intermetallic MgYAg₆ in C2/m
functional: PET-MAD-S 1.6 (machine-learned potential)
ΔHf: -0.18 eV per atom

zirconium iron phosphide (ZrFeP) in Pnma
functional: mBEEF
ΔHf: -0.98 eV per atom